First-principles data

Formula; Space group; System; Method; Remark; Result
RhMnNi2Se8; #12; -; HSE06; "not the ground state; doubtful: it includes the strain energy of another functional's geometry"; mixing energy relative to RhNi3Se8 and RhMn3Se8 in the P-3m1 structure 14.67 meV/atom
CdInPSe; R3m; -; HSE06; -; "computed minimum direct band gap 1.297 eV; hole eff. mass (directional harmonic avg.) 0.209 mₑ"
ZrTa2SiC4; P3m1; -; PBEsol; -; DOS within ~0.4 eV of E_F 0.446 states/eV per atom
Ti4CO3; #221; -; MACE-MPA-0 (machine-learned potential); -; elastic-constant Debye temperature T_D 703.9 K
Ga3Al5PAs7; #6; -; PBEsol; -; "a-axis length 9.770 Å; length of lattice vector b 3.993 Å; unit-cell edge length c 9.772 Å"
CdHgTe2; #156; (11-20) surface plane, 11.5 Å thick film; HSE03; -; CBM depth below vacuum 4.05 eV
Pd9Au2Ag; #123; Co-for-Au substitution (Co_Au), sublattice concentration 1/4; r²SCAN; doubtful; total magnetization of the cell 5.621 μ_B
YAu2Ga2; Cmme; Cd substituting for Ga (4-fold site), 1 in 12; PBEsol; -; substitution energy E_sub 0.57 eV
Pd2AuCu4; #63; -; LDA; doubtful: it includes the strain energy of another functional's geometry; E_form -0.05 eV per atom
Ni2AuGa; P4/mmm; neutral Au-on-Ni antisite, 32-atom cell, from the pure elements; MACE-MPA-0 (machine-learned potential); -; defect formation enthalpy ΔH_f 0.66 eV
Cs2PdAuO4; Amm2; -; r2SCAN+D3(BJ); -; volume 23.7 Å3/atom
K4H3Cl; #65; neutral missing H atom (V_H) (site 1 of 2), 48-atom supercell; r²SCAN; -; "total magnetization of the cell 1 μ_B; maximum local spin moment 0.024 μ_B"